Ni3S2 (R32) by WC -> electronic density of states near the Fermi level (within about 0.2 eV) 0.416 states/eV per atom
HfCoGa (P-62m), ε_biax = -1.5% in the (10-10) plane by optB88-vdW -> electronic density of states near the Fermi level (within about 0.2 eV) 0.704 states/eV per atom, strain-induced change in total energy 5.811 meV per atom, average in-plane stress (tensile positive) -4.109 GPa
PdNiAg2 (Pmmm) by PBE (remark: doubtful) -> electronic density of states near the Fermi level (within about 0.2 eV) 0.962 states/eV per atom, near-E_F spin polarization -56.11 %
Sn2GeSi (Pmm2), ε_biax = +1% in the (001) plane by PBEsol -> electronic density of states near the Fermi level (within about 0.2 eV) 0.059 states/eV per atom
A15 Mo3Os (Pm-3n), ε_biax = +2.4% in the (001) plane, all other strains zero by PBEsol -> electronic density of states near the Fermi level (within about 0.2 eV) 1.082 states/eV per atom, strain-induced change in total energy 37.53 meV per atom, average in-plane stress (tensile positive) 15.46 GPa
Mn2GaAlSn2 (P4mm) by SCAN -> electronic density of states near the Fermi level (within about 0.2 eV) 0.502 states/eV per atom, near-E_F spin polarization -35.25 %, maximum site-projected spin moment 3.474 Bohr magnetons
HfNbC2 (P4/mmm), ε_biax = +4.5% in the (001) plane by PBEsol -> electronic density of states near the Fermi level (within about 0.2 eV) 0.305 states/eV per atom, Fermi velocity averaged over the Fermi surface 6.995 10⁵ m/s, strain-induced change in total energy 86.37 meV per atom, average in-plane stress (tensile positive) 23.44 GPa
WNbSe4 (P-6m2) by r²SCAN+rVV10 -> electronic density of states near the Fermi level (within about 0.2 eV) 0.436 states/eV per atom
AgMg (Pm-3m) by LDA -> electronic density of states near the Fermi level (within about 0.2 eV) 0.272 states/eV per atom, Fermi velocity averaged over the Fermi surface 12.84 10⁵ m/s
Fe2Co3Pt3 (P4mm), +1% uniaxial strain along [100], other dimensions held by PBEsol -> electronic density of states near the Fermi level (within about 0.2 eV) 0.836 states/eV per atom, near-E_F spin polarization -38.53 %, maximum site-projected spin moment 2.913 Bohr magnetons, strain-induced change in total energy 1.230 meV per atom, longitudinal stress in uniaxial tension (+) or compression (−) 3.292 GPa
shandite-type Ni3In2S2 by r2SCAN -> electronic density of states near the Fermi level (within about 0.2 eV) 0.411 states/eV per atom
AlAg3 (Pm-3m) by PBEsol -> electronic density of states near the Fermi level (within about 0.2 eV) 0.291 states/eV per atom, Fermi velocity averaged over the Fermi surface 12.03 10⁵ m/s
TaWRu3Co3 (P4mm), ε_biax = +0.75% in the (001) plane by r2SCAN -> electronic density of states near the Fermi level (within about 0.2 eV) 0.799 states/eV per atom, strain-induced change in total energy 1.835 meV per atom, average in-plane stress (tensile positive) 2.960 GPa
TiCrN (P3m1), keeping the TiWN lattice by RPBE (remark: doubtful) -> electronic density of states near the Fermi level (within about 0.2 eV) 0.560 states/eV per atom, Fermi velocity averaged over the Fermi surface 2.880 10⁵ m/s
beta-brass (CuZn) (Pm-3m) by PBE -> electronic density of states near the Fermi level (within about 0.2 eV) 0.244 states/eV per atom, Fermi velocity averaged over the Fermi surface 12.90 10⁵ m/s, unscreened plasma energy averaged over polarisation directions 9.747 eV, direction-averaged resistivity scaling figure of merit (ρ_0λ) 7.045 10⁻¹⁶ Ω m²
WReO6 (P4/mmm) by WC -> electronic density of states near the Fermi level (within about 0.2 eV) 0.165 states/eV per atom
Sb2Se (P4/nmm) by LDA -> electronic density of states near the Fermi level (within about 0.2 eV) 0.452 states/eV per atom
Mn6IrPd (P-6m2), uniaxial strain ∥ [0001]: -0.8% by r2SCAN -> electronic density of states near the Fermi level (within about 0.2 eV) 0.738 states/eV per atom
PbGe3 (P3m1) by SCAN -> electronic density of states near the Fermi level (within about 0.2 eV) 0.182 states/eV per atom, Fermi velocity averaged over the Fermi surface 4.291 10⁵ m/s
Ba2CuSe3 (P-6) by r²SCAN+SOC (remark: doubtful: the average over energy may be far from the value at the Fermi level itself, and can even change the other way) -> electronic density of states near the Fermi level (within about 0.2 eV) 0.984 states/eV per atom
Nb2CIn MAX phase by LDA -> electronic density of states near the Fermi level (within about 0.2 eV) 0.464 states/eV per atom
V3Si (Pm-3n), on the lattice of Cr3Si by PBEsol -> electronic density of states near the Fermi level (within about 0.2 eV) 1.349 states/eV per atom
Hf2VCo (P4/mmm) by WC -> electronic density of states near the Fermi level (within about 0.2 eV) 1.122 states/eV per atom, Fermi velocity averaged over the Fermi surface 2.962 10⁵ m/s
YInN2 (P4/mmm) by r2SCAN (remark: doubtful) -> electronic density of states near the Fermi level (within about 0.2 eV) 0.012 states/eV per atom
AlB2-type lutetium diboride by PBE -> electronic density of states near the Fermi level (within about 0.2 eV) 0.285 states/eV per atom, Fermi velocity averaged over the Fermi surface 6.956 10⁵ m/s
tungsten disulfide, atomically thin sheet by LDA -> electronic density of states near the Fermi level (within about 0.2 eV) 0.254 states/eV per atom
rock-salt TiN (Fm-3m) by PBEsol -> electronic density of states near the Fermi level (within about 0.2 eV) 0.403 states/eV per atom, Fermi velocity averaged over the Fermi surface 7.338 10⁵ m/s, shear modulus (VRH average) 199.2 GPa, Hill Young's modulus E_H 490.2 GPa, stiffness matrix element C11 645.2 GPa, stiffness matrix element C12 132.3 GPa [experiment: shear modulus = 173 GPa (Brillouin scattering), Young's modulus = 440 GPa, C11 = 625 GPa (cubic), C12 = 165 GPa (cubic)]
SrPd2As2 (P4/mmm) by PBE -> electronic density of states near the Fermi level (within about 0.2 eV) 0.400 states/eV per atom
omega-zirconium by r2SCAN -> electronic density of states near the Fermi level (within about 0.2 eV) 0.912 states/eV per atom, Fermi velocity averaged over the Fermi surface 3.363 10⁵ m/s
ZrTiN2 (P-3m1) by optB86b-vdW -> electronic density of states near the Fermi level (within about 0.2 eV) 0.433 states/eV per atom
Ga3AlSb2As2 (P3m1) by PBEsol -> electronic density of states near the Fermi level (within about 0.2 eV) 0.032 states/eV per atom
nickel disilicide (Fm-3m) by optB86b-vdW -> electronic density of states near the Fermi level (within about 0.2 eV) 0.300 states/eV per atom, Fermi velocity averaged over the Fermi surface 6.872 10⁵ m/s, shear modulus (VRH average) 46.95 GPa, Hill Young's modulus E_H 127.2 GPa, stiffness matrix element C11 182.0 GPa, stiffness matrix element C12 127.8 GPa